Calculations on an isolated neutral Mg–Nb atom pair (lowest-energy electronic solution found, head-on encounter, energy as ECM) with scalar-relativistic ωB97M-V (remark: not checked against measurements) yield a minimum interatomic separation R_min in a collision at 1000 eV of 0.4997 Å and a minimum interatomic separation R_min in a collision at 3000 eV of 0.3275 Å.